r²SCAN+rVV10 run on clean Ru(0001) surface, reaction HfCp(NMe2)3 → C11H22HfN3* + H* (by C-H scission; HfCp(NMe2)3 = (cyclopentadienyl)tris(dimethylamido)hafnium) at a full inhibitor layer of thiophene (bound by thiophene → C4H4S*; 2.5 per nm²), less one molecule per cell,, slab cell with a surface area of 1.57 nm² finished: Bader charge of the reacting Ru atom at the transition state = 0.02 e, Bader charge of the reacting C atom at the transition state = 0.51 e, Bader charge of the reacting H atom at the transition state = -0.17 e